We ran PBEsol on the band of the symmetric B-H stretch of BH2 bonded to Si (one mode per cell) at the reacting site after the step BH3(g) → BH2* + H* (at two bonded surface atoms (bare Si and bare Si)) on Si(110) surface with all other sites capped by H (in-plane cell area of 1.3 nm²) (remark: not checked against measurements; the product may have lower forms; rough, from few k-points) and found that its infrared intensity per cell, sum of the two in-plane polarizations is 38 km/mol.
We ran r²SCAN+rVV10 on the band of the C-C stretch of CH2 bonded to C and Si (mixed with the C-C stretch of CH3 bonded to C; skeletal bend at Si bonded to C and three O; the higher in wavenumber of 2 such; one mode per cell) at the reacting site after the step O-H* + Si(nPr)(OMe)3 → O-Si(nPr)(OMe)2* + MeOH on hydroxylated α-cristobalite SiO2(101) (single silanols, 4.9 OH/nm²) (in-plane cell area of 1.6 nm²) (remark: not checked against measurements; the product may have lower forms) and found that its out-of-plane IR intensity per cell is 0.8 km/mol.
When the band of the antisymmetric deformation of CH3 bonded to N (mixed with the antisymmetric deformation of CH3 bonded to Si; 4 modes per cell) at the reacting site after the step SiMe3(NMe2) → SiMe3* + NMe2* on bare α-Al2O3(0001) (1.4 nm² cell) is calculated with PBEsol (remark: not checked against measurements; the product may have lower forms; rough, from few k-points), the infrared intensity per cell, sum of the two in-plane polarizations is 31 km/mol.
When the band of the Hf-N stretch of N bonded to two C and Hf (mixed with the rock of CH3 bonded to N; 2 modes per cell) at the reacting site after the step O-H* + Hf(NMe2)4 → O-Hf(NMe2)3* + HNMe2 on Ge(100)-(2×1), with one OH and one H on each dimer, and every OH on the same side of the row (1.3 nm² cell) is calculated with r²SCAN+rVV10 (remark: not checked against measurements; this method's intensities are noisy on Si and Ge, and weak ones by twofold or more; the product may have lower forms), the out-of-plane IR intensity per cell is 17 km/mol.
We ran r²SCAN+rVV10 on the band of the bend of NH bonded to two Si (the 2nd highest in wavenumber of 3 such; one mode per cell) at the reacting site after the step N-H* + SiMe2(NMe2)2 → N-SiMe2(NMe2)* + HNMe2 on β-Si3N4(0001) with 6.0 NH2/nm² and 6.0 NH/nm² (in-plane cell area of 1.5 nm²) (remark: not checked against measurements; the product may have lower forms) and found that its out-of-plane IR intensity per cell is 0.1 km/mol.
We ran PBEsol on the band of the O-H stretch of weakly hydrogen-bonded OH bonded to Si (one mode per cell) at the reacting site after the step O-H* + SiMe3(NMe2) → O-SiMe3* + HNMe2 on 4H-SiC(0001), with one OH on each top Si atom (1.0 nm² cell) (remark: not checked against measurements; an idealized termination; the product may have lower forms) and found that its out-of-plane IR intensity per cell is 25 km/mol.
When the band of the C-C stretch of CH3 bonded to C (mixed with the rock of CH3 bonded to C; skeletal bend at S bonded to C and three Ru; one mode per cell) at the reacting site after the step EtSH → SEt* + H* (EtSH dissociates at a bond to H) on pristine Ru(0001) (in-plane cell area of 1.0 nm²) is calculated with PBEsol (remark: not checked against measurements; the product may have lower forms), the out-of-plane IR intensity per cell is 0.5 km/mol.
When the band of the Mo-O stretch of O bonded to Mo (mixed with the twist of NH2 bonded to Al and Mo; bend of NH bonded to three Al; the lower in wavenumber of 2 such; one mode per cell) at the reacting site after the step N-H* + MoO2Cl2 → N-MoO2Cl* + HCl on AlN(10-10), with one NH2 on each top Al and one H on each top N (0.9 nm² cell) is calculated with rev-vdW-DF2 (remark: not checked against measurements; the product may have lower forms), the out-of-plane IR intensity per cell is 11 km/mol.
When the band of the O-H stretch of hydrogen-bonded OH bonded to three Mg (2 modes per cell) at the reacting site after the step O-H* + MoO2Cl2 → O-MoO2Cl* + HCl on hydroxylated MgO(111), with 13.1 bridging OH per nm² (in-plane cell area of 0.9 nm²) is calculated with rev-vdW-DF2 (remark: not checked against measurements; the product may have lower forms), the out-of-plane IR intensity per cell is 46 km/mol.
When the band of the antisymmetric Hf-Cl stretch of Cl bonded to Hf (2 modes per cell) at the reacting site after the step HfCl4 → HfCl3* + Cl* on pristine Al(111) (in-plane cell area of 1.1 nm²) is calculated with rev-vdW-DF2 (remark: not checked against measurements; the product may have lower forms), the out-of-plane IR intensity per cell is 0.9 km/mol.
We ran PBEsol on the band of the rock of NH2 bonded to Ga (mixed with the wag of NH2 bonded to Ga; the 2nd highest in wavenumber of 3 such; 4 modes per cell) on GaN(0001), with NH2 on three in four of the top Ga atoms and NH3 on the rest (1.0 nm² cell) (remark: not checked against measurements; the slab has an unscreened polarization field) and found that its out-of-plane IR intensity per cell is 3.2 km/mol.
We ran PBEsol on the band of the bend of AsH bonded to As and two Ga (the higher in wavenumber of 2 such; 4 modes per cell) on GaAs(100)-(2×2), ending in As dimers with one H each (in-plane cell area of 1.3 nm²) (remark: not checked against measurements) and found that its out-of-plane IR intensity per cell is 0.2 km/mol.
We ran r²SCAN+rVV10 on the band of the Hf-Cl stretch of Cl bonded to Hf (2 modes per cell) at the reacting site after the step O-H* + HfCl4 → O-HfCl3* + HCl on hydroxylated monoclinic HfO2(001), with 7.6 bridging OH per nm² (1.1 nm² cell) (remark: not checked against measurements; the product may have lower forms) and found that its out-of-plane IR intensity per cell is 22 km/mol.